DFT results

r²SCAN predicts that WLaSr2O6 in C2/m, #12 ((001) in-plane biaxial strain of +1%, no out-of-plane cell relaxation) has a mean distance to the nearest neighbour of 2.140 Å, a shortest distance from W to its first shell of neighbours of 1.973 Å and a longest distance from W to its first shell of neighbours of 1.986 Å. r2SCAN+rVV10 gives Pd2HfSe6 in C2/m, #12 (fixed PtPd2Se6 cell) a mean distance to the nearest neighbour of 2.542 Å and a mean distance from the Hf site to its 6 nearest neighbours of 2.597 Å. r²SCAN gives Au5CaSi2 in Immm, #71 (+1% strain along the [010] axis, no transverse cell relaxation) a mean distance to the nearest neighbour of 2.518 Å, a shortest distance from Ca to its first shell of neighbours of 3.316 Å and a longest distance from Ca to its first shell of neighbours of 3.851 Å. HSE06 predicts that CuSc5Se6S2 in R3m, #160 ((0001) in-plane biaxial strain of +1%, no out-of-plane cell relaxation) has a mean distance to the nearest neighbour of 2.526 Å, a shortest distance from Sc to its first shell of neighbours of 2.467 Å and a longest distance from Sc to its first shell of neighbours of 2.767 Å. PBEsol predicts that PbSb2O6 in P-31m (+1.5% uniaxial strain along [1-100], other dimensions held) has a mean distance to the nearest neighbour of 2.075 Å, a shortest distance from Pb to its first shell of neighbours of 2.560 Å and a longest distance from Pb to its first shell of neighbours of 2.579 Å. PBEsol predicts that NiCrMo2N in P4/mmm, #123 (fixed Mo2CrPtN cell) has a mean distance to the nearest neighbour of 2.137 Å and a mean distance from the Ni site to its 12 nearest neighbours of 2.814 Å. r²SCAN gives FeMnCsO6 in P-31m, #162 (fixed CsMnOsO6 cell) a mean distance to the nearest neighbour of 1.997 Å and a mean distance from the Fe site to its 6 nearest neighbours of 1.865 Å. r²SCAN gives CdZn4Lu6Si in Cmmm, #65 (fixed Sc6Zn4CdSi cell) a mean distance to the nearest neighbour of 2.838 Å and a mean distance from the Lu site to its 14 nearest neighbours of 3.096 Å. r²SCAN predicts that Sr4PdAu3 in Pmm2 (+1.5% uniaxial strain along [001], other dimensions held) has a mean distance to the nearest neighbour of 3.083 Å, a shortest distance from Au to its first shell of neighbours of 2.882 Å and a longest distance from Au to its first shell of neighbours of 3.404 Å. r²SCAN predicts that Bi2TeO6 in Cmce, #64 ((100) in-plane biaxial strain of -3%, no out-of-plane cell relaxation) has a mean distance to the nearest neighbour of 2.043 Å, a shortest distance from O to its first shell of neighbours of 1.856 Å and a longest distance from O to its first shell of neighbours of 2.294 Å. r²SCAN predicts that In2Mn2LaB in P4/mmm, #123 (fixed LaRu2In2B cell) has a mean distance to the nearest neighbour of 2.485 Å and a mean distance from the Mn site to its 2 nearest neighbours of 2.155 Å. r²SCAN predicts that BiPb2AgNi3 in Cm, #8 (fixed Ni3AgSn2Bi cell) has a mean distance to the nearest neighbour of 2.570 Å and a mean distance from the Pb site to its 5 nearest neighbours of 2.650 Å. HSE06 predicts that ZnAg2SiSe2Te2 in C2, #5 (fixed Ag2CdSiSe2Te2 cell) has a mean distance to the nearest neighbour of 2.512 Å and a mean distance from the Zn site to its 4 nearest neighbours of 2.686 Å. PBEsol gives AlB2N2Sb in Imm2, #44 (fixed AlB2N2As cell) a mean distance to the nearest neighbour of 1.797 Å and a mean distance from the Sb site to its 8 nearest neighbours of 2.531 Å. r²SCAN gives TiSrN2O8 in C2/c, #15 ((100) in-plane biaxial strain of -3.6%, no out-of-plane cell relaxation) a mean distance to the nearest neighbour of 1.487 Å, a shortest distance from Sr to its first shell of neighbours of 2.449 Å and a longest distance from Sr to its first shell of neighbours of 2.683 Å. r²SCAN gives Pd3S in Cmcm, #63 ((010) in-plane biaxial strain of +2%, no out-of-plane cell relaxation) a mean distance to the nearest neighbour of 2.335 Å, a shortest distance from Pd to its first shell of neighbours of 2.310 Å and a longest distance from Pd to its first shell of neighbours of 2.436 Å. HSE06 predicts that CuBS2 in P21, #4 (+1.5% strain along the [001] axis, no transverse cell relaxation) has a mean distance to the nearest neighbour of 1.928 Å, a shortest distance from Cu to its first shell of neighbours of 2.304 Å and a longest distance from Cu to its first shell of neighbours of 2.841 Å. PBEsol gives Ga2Fe6N in P4/mmm, #123 ((001) in-plane biaxial strain of +2.4%, no out-of-plane cell relaxation) a mean distance to the nearest neighbour of 2.180 Å, a shortest distance from Ga to its first shell of neighbours of 2.571 Å and a longest distance from Ga to its first shell of neighbours of 2.684 Å. r²SCAN gives W2TaB4 in Immm, #71 (shear strain of +1.12% between the [100] and [010] directions) a mean distance to the nearest neighbour of 2.045 Å, a shortest distance from B to its first shell of neighbours of 1.824 Å and a longest distance from B to its first shell of neighbours of 1.824 Å. r²SCAN gives Al3NiCuPt3 in I4mm, #107 ((100) in-plane biaxial strain of +2%, no out-of-plane cell relaxation) a mean distance to the nearest neighbour of 2.536 Å, a shortest distance from Ni to its first shell of neighbours of 2.543 Å and a longest distance from Ni to its first shell of neighbours of 2.894 Å. PBEsol gives Ga4ZnPd3Sr2 in P-4m2, #115 (fixed Sr2Au3ZnGa4 cell) a mean distance to the nearest neighbour of 2.744 Å and a mean distance from the Pd site to its first shell of neighbours of 2.586 Å. r²SCAN gives PtNiCo2W2Ti2 in Cmmm, #65 ((001) in-plane biaxial strain of +1%, no out-of-plane cell relaxation) a mean distance to the nearest neighbour of 2.602 Å, a shortest distance from Pt to its first shell of neighbours of 2.659 Å and a longest distance from Pt to its first shell of neighbours of 2.816 Å. r²SCAN gives L12 Fe3Ge ((001) in-plane biaxial strain of +3%, no out-of-plane cell relaxation) a mean distance to the nearest neighbour of 2.631 Å, a shortest distance from Ge to its first shell of neighbours of 2.631 Å and a longest distance from Ge to its first shell of neighbours of 2.669 Å. r²SCAN predicts that CuRh2Pd2 in Cmcm, #63 (fixed Ni2Pd2Cu cell) has a mean distance to the nearest neighbour of 2.564 Å and a mean distance from the Rh site to its 12 nearest neighbours of 2.625 Å. PBEsol gives PtCoMnHf in Pmmm, #47 (fixed VMnCoPt cell) a mean distance to the nearest neighbour of 2.562 Å and a mean distance from the Hf site to its 12 nearest neighbours of 2.579 Å. PBEsol gives NiUP2 in P4/nmm, #129 ((001) in-plane biaxial strain of +1.5%, no out-of-plane cell relaxation) a mean distance to the nearest neighbour of 2.529 Å, a shortest distance from U to its first shell of neighbours of 2.833 Å and a longest distance from U to its first shell of neighbours of 3.010 Å. r²SCAN gives Pt9Pd2Mn in P4/mmm, #123 (fixed MnCo2Pt9 cell) a mean distance to the nearest neighbour of 2.732 Å and a mean distance from the Pd site to its 12 nearest neighbours of 2.756 Å. HSE06 predicts that FeCuBr2I2 in P1, #1 ((001) in-plane biaxial strain of +2%, no out-of-plane cell relaxation) has a mean distance to the nearest neighbour of 2.453 Å, a shortest distance from Cu to its first shell of neighbours of 2.501 Å and a longest distance from Cu to its first shell of neighbours of 2.613 Å. PBEsol predicts that Fe3CaO4 in Pm-3m, #221 (120-degree spin ordering) has a mean distance to the nearest neighbour of 2.188 Å. r²SCAN predicts that Al12Rh3Ir in Imm2, #44 (shear strain of +1.8% between the [100] and [001] directions) has a mean distance to the nearest neighbour of 2.498 Å, a shortest distance from Rh to its first shell of neighbours of 2.442 Å and a longest distance from Rh to its first shell of neighbours of 2.833 Å. r²SCAN predicts that MnCoBi3 in Cmmm (on the lattice of MnRhBi3) has a mean distance to the nearest neighbour of 2.722 Å and a mean distance from the Co site to its 9 nearest neighbours of 2.748 Å. PBEsol predicts that D03-ordered AlFe3 (-3.6% strain along the [111] axis, no transverse cell relaxation) has a mean distance to the nearest neighbour of 2.360 Å, a shortest distance from Fe to its first shell of neighbours of 2.357 Å and a longest distance from Fe to its first shell of neighbours of 2.444 Å.